Computed values

Q: What does DFT (r2SCAN) give for Ag2Au2CaBa (P-3m1) (at a pressure of 8 GPa)?
A: The average volume per atom is 23 Å3/atom.

Task: estimate the MACE-MPA-0 (machine-learned potential) result for HfZr2Ga3Al6 (Fmmm).
Answer: average volume per atom 17 Å3/atom

Q: What does PBEsol+U give for Bi2AgCuO4 (C2/m)?
A: The average volume per atom is 17 Å3/atom.

Q: What does hybrid DFT (HSE06) give for SnPb3O4 (I4mm)?
A: The average volume per atom is 21 Å3/atom.

Q: What does Stillinger-Weber (force field) give for Zn3Cd3SeTe5 (P3m1) (uniaxial [0001] strain of +3%)?
A: The average volume per atom is 30 Å3/atom.

Task: estimate the hybrid DFT (HSE06) result for B2NP (R3m).
Answer: average volume per atom 9 Å3/atom

Task: estimate the WC result for Ga3Ba2Si (Amm2).
Answer: average volume per atom 27 Å3/atom

Task: estimate the r2SCAN+SOC result for RuMoV2 (Fm-3m).
Answer: average volume per atom 14 Å3/atom